Compound; System; Method; Remark; Result
amorphous InGaZnO4 with a low mass density of 4.75 g cm⁻³; "O atom (neighbours Zn at 1.94 Å (which has 4 O), Zn at 1.95 Å (4 O), Zn at 2.04 Å (4 O), In at 2.23 Å (3 O); 3.5 Å from the defect) at an O vacancy holding one H (charge -1; as H on metal; the missing O was bonded to 1 In, 1 Ga and 1 Zn; nearest metals In at 1.7 Å, Zn at 1.8 Å, Ga at 2.3 Å, In at 3.7 Å and In at 4.2 Å)"; r2SCAN; "such values missed their lab check; a learned potential made the glass; metals trap two of the electrons, and in HSE06 such forms are almost never as stable as charge +1"; "quadrupole coupling C_Q of ¹⁷O -2.10 MHz; field-gradient asymmetry η 0.15"
layer of P adatoms on the Si-terminated (110) surface of Mo3Si; 1.35 nm² cell; r2SCAN+rVV10//rev-vdW-DF2; "not checked against measurements; at best metastable in rev-vdW-DF2"; "mean formation energy per adsorbate (17.7 per nm², against PH3(g) and H2(g)) -0.29 eV; mean formation energy per adsorbate (18.5 per nm², against PH3(g) and H2(g)) -0.22 eV"
amorphous 4:2:3 indium-gallium-zinc oxide; "O atom (bonded to 1 In and 3 Zn; 3.49 Å from the defect) at interstitial H (charge +1; as a hydroxyl; nearest metals Ga at 2.3 Å, Zn at 2.4 Å, Ga at 2.8 Å, In at 3.1 Å and Zn at 3.2 Å)"; LAK on r2SCAN geometries; "such values missed their lab check; a learned potential made the glass"; quadrupole coupling C_Q of ¹⁷O 2.52 MHz
gaseous RhOCl2; name: dichlorooxorhodium; binary-encounter-Bethe (BEB) theory on Hartree-Fock orbitals with an ωB97M-V threshold; "not checked against measurements; Hartree-Fock's electronic state may differ from DFT's"; "total electron-impact ionization cross section at 100 eV 10.9 Å²; total electron-impact ionization cross section at 200 eV 9.00 Å²; total electron-impact ionization cross section at 500 eV 5.46 Å²; total electron-impact ionization cross section at 1000 eV 3.36 Å²"